Computed values

At the r²SCAN level, ruthenium diffusing by the vacancy mechanism in tungsten disilicide (WSi2) [I4/mmm] (on the W sublattice, in a pair with one W vacancy) (remark: not checked against measurements; may not be converged with the cell's size) shows a binding energy of the solute–vacancy pair (positive values mean binding) of 0.19 eV.